[HSE06] trigonal In4Al2PBi5 (P3m1): E_f = -0.02 eV per atom
[PBEsol] Sr2PdPtAg2Ge4 (C222): E_f = -0.55 eV per atom
[LDA] rhombohedral LiLaSn2O6 (R3) (remark: doubtful: it includes the strain energy of another functional's geometry): E_f = -2.45 eV per atom
[r2SCAN] monoclinic NbTa2VC2 (Pm): E_f = -0.63 eV per atom
[r²SCAN+SOC] tetragonal Ti2HfRh3 (P4/mmm) (remark: doubtful: it includes the strain energy of another functional's geometry): E_f = -0.83 eV per atom
[r2SCAN] rhombohedral In2B3P4As (R3m): E_f = -0.08 eV per atom
[MACE-MPA-0 (machine-learned potential)] rhombohedral GaGePb (R-3m): E_f = 0.22 eV per atom
[AM05] monoclinic Mn2HgSeTe2 (Cm) (remark: not the ground state; doubtful: it includes the strain energy of another functional's geometry): E_f = -0.05 eV per atom
[PBEsol] tetragonal HfSnO4 (I-4m2): E_f = -2.58 eV per atom
[rMS-RPBEl] monoclinic Y3AgO6 (P2/m): E_f = -2.57 eV per atom
[SevenNet-l3i5 (machine-learned potential)] monoclinic Al3GaN2PAs (Cm): E_f = -0.59 eV per atom
[LDA] ZrRu3B (Pm-3m): E_f = -0.43 eV per atom
[PBEsol] BaSr3SiGe3 (Pmm2): E_f = -0.62 eV per atom
[PET-OMAD-S (machine-learned potential)] orthorhombic InGa2PAs2 (Imm2): E_f = -0.27 eV per atom
[HSE06] orthorhombic TaZrMo2P4 (Amm2): E_f = -0.95 eV per atom
[HSE06] tetragonal MgLiCuSnS4 (I-4): E_f = -0.95 eV per atom